Simulation summary

PBEsol gives W substituting for Ru at the coincidence interface of RuAl(110) with N-terminated TiN(111) (one solute atom per 1.64 nm², matched at 13:21 surface cells, rotated by 11.3°, TiN strained by 1.7% and -1.2%) (remark: the same calculation in r2SCAN missed its lab check; an idealized interface, with no sites tried inside the TiN) an effect of solute on work of separation, per solute atom, Rice-Wang (positive = cohesion-enhancing, negative = embrittling), TiN-side fracture surface carrying the solute of -0.50 eV.
r²SCAN gives interstitial carbon at the coincidence interface joining the (110) face of tetragonal MoSi2 to the nitrogen-terminated (0001) face of TaN in the WC structure (interfacial solute density of one atom per 0.71 nm², 4:9 surface cells in coincidence at 0.1°, TaN side strained by 2.8% and 2.5%) (remark: this method missed its lab check; an idealized interface, with no sites tried inside the TaN; the fracture surfaces are metastable; the host has moments that may be an artifact) an effect of solute on work of separation, per solute atom, Rice-Wang (positive = cohesion-enhancing, negative = embrittling), MoSi2-side fracture surface carrying the solute of -1.15 eV and a solute effect on work of separation, ΔW_sep per unit area, solute on the MoSi2 cleavage surface of -0.26 J/m2.
PBEsol predicts that Ni at the Σ5 (001) twist grain boundary in bcc Mo (one solute atom per 0.99 nm²) (remark: only its sign in r2SCAN was checked against measurements) has a ΔW_sep per solute atom (Rice-Wang), as-cleaved solute site, negative for embrittlement of -0.10 eV.
PBEsol gives Ge-doped Rh Σ5 (310)[001] symmetric tilt grain boundary (fcc) (solute concentration at the boundary of 1 atom/0.91 nm²) (remark: only its sign in r2SCAN was checked against measurements) a ΔW_sep per solute atom (Rice-Wang), as-cleaved solute site, negative for embrittlement of -0.91 eV.
r²SCAN predicts that Mn-segregated Mo(110)/TiN(001) coincidence interface (interfacial solute density of one atom per 0.84 nm², 12:10 surface cells in coincidence at 26.2°, TiN side strained by -1.9% and -4.1%) (remark: this method missed its lab check; an idealized interface, with no sites tried inside the TiN; the fracture surfaces are metastable) has an effect of solute on work of separation, per solute atom, Rice-Wang (positive = cohesion-enhancing, negative = embrittling), Mo-side fracture surface carrying the solute of -0.67 eV and a segregation-induced change in ideal work of fracture per unit area, solute ending up on the Mo fracture surface of -0.13 J/m2.
r2SCAN+rVV10 predicts that C at the coincidence interface of Cu(111) with two sheets of 2H-MoS2 (interfacial solute density of one atom per 1.04 nm², 19:12 surface cells in coincidence at 6.6°, MoS2 side strained by -0.2% and -0.2%) (remark: the same calculation in r2SCAN missed its lab check; an idealized interface, with no sites tried inside the MoS2; includes a transfer of charge that parted faces wouldn't have) has an effect of solute on work of separation, per solute atom, Rice-Wang (positive = cohesion-enhancing, negative = embrittling), MoS2-side fracture surface carrying the solute of 3.02 eV and a solute effect on work of separation, ΔW_sep per unit area, solute on the MoS2 cleavage surface of 0.46 J/m2.
RPBE gives Se solute at the Cu(111)∥bcc-Ta(110) CSL interface (one impurity atom per 0.78 nm², near-coincidence match of 14:10 surface cells, in-plane rotation 10.2°, misfit accommodated by straining the tantalum 3.1% and -2.7%) (remark: the same calculation in r2SCAN missed its lab check; an idealized interface, with no sites tried inside the Ta; the conductor would break within itself first) an effect of solute on work of separation, per solute atom, Rice-Wang (positive = cohesion-enhancing, negative = embrittling), Cu-side fracture surface carrying the solute of -1.13 eV.
RPBE predicts that Ru at the fcc Ir Σ9 (114)[1-10] symmetric tilt GB (solute concentration at the boundary of 1 atom/1.25 nm²) (remark: only its sign in r2SCAN was checked against measurements; the parted cell's thin grains changed as it relaxed) has a Rice-Wang change in cleavage work per impurity atom (negative when embrittling), impurity at its minimum-energy site on either cleaved surface of -0.10 eV.
r²SCAN gives Zr solute at a Σ27 [1-10](115) symmetric tilt GB in FCC Cu (solute concentration at the boundary of 1 atom/1.00 nm²) (remark: only its sign was checked against measurements) a Rice-Wang change in cleavage work per impurity atom (negative when embrittling), impurity at its minimum-energy site on either cleaved surface of 0.30 eV and a change in work of separation per unit area (solute at its most stable site on either fracture surface) of 0.05 J/m2.
RPBE predicts that Mg replacing Al at the coincidence interface of RuAl(110) with O-terminated α-quartz SiO2(0001) (interfacial solute density of one atom per 1.26 nm², 10:6 surface cells in coincidence at 0°, SiO2 side strained by 1.1% and -1%) (remark: the same calculation in r2SCAN missed its lab check; an idealized interface, with no sites tried inside the SiO2; the partner has distorted; the host has moments that may be an artifact; the interface was relaxed in a higher electronic state; the conductor would break within itself first; the fracture surfaces are metastable; the bare oxygen-rich face may have a lower form) has an effect of solute on work of separation, per solute atom, Rice-Wang (positive = cohesion-enhancing, negative = embrittling), RuAl-side fracture surface carrying the solute of 0.32 eV.
RPBE gives Ti substituting for Al at the coincidence interface of NiAl(110) with Si-terminated 3C-SiC(111) (interfacial solute density of one atom per 1.16 nm², 10:14 surface cells in coincidence at 10.9°, SiC side strained by 1.4% and -0.6%) (remark: the same calculation in r2SCAN missed its lab check; an idealized interface, with no sites tried inside the SiC; includes a transfer of charge that parted faces wouldn't have) an effect of solute on work of separation, per solute atom, Rice-Wang (positive = cohesion-enhancing, negative = embrittling), SiC-side fracture surface carrying the solute of 1.86 eV.
PBEsol gives F segregant at the N-terminated Cu(111)/WC-type TaN(0001) coincidence interface (interfacial solute density of one atom per 0.66 nm², 4:3 surface cells in coincidence at 30°, TaN side strained by -0.6% and -0.6%) (remark: the same calculation in r2SCAN missed its lab check; an idealized interface, with no sites tried inside the TaN; the fracture surfaces are metastable) an effect of solute on work of separation, per solute atom, Rice-Wang (positive = cohesion-enhancing, negative = embrittling), TaN-side fracture surface carrying the solute of -4.39 eV.